At the r²SCAN level, an O atom (bonded to 1 In, 1 Ga and 1 Zn; 3.21 Å from the defect) at an O vacancy (charge 0; the missing O was bonded to 1 In, 1 Ga and 1 Zn; nearest metals Zn at 2.2 Å, In at 2.2 Å, Ga at 2.6 Å, Zn at 3.2 Å and Zn at 3.3 Å) in a-InGaZnO$_{4}$ at a low density of 5.53 g/cm³ (remark: such values missed their lab check; a learned potential made the glass; it may ionize in a larger cell) shows a ¹⁷O quadrupole coupling C_Q (eQV_zz/h) of 5.57 MHz and a quadrupole asymmetry parameter η of 0.61.